Calculated properties

- tetragonal Ag3Cu [P4/mmm, no. 123], neutral vacancy on the silver sublattice (site 1 of 4), 32-atom supercell: DFT-PBEsol near-Fermi-level density of states (DOS, window half-width ≈ 0.4 eV) 0.304 states/eV per atom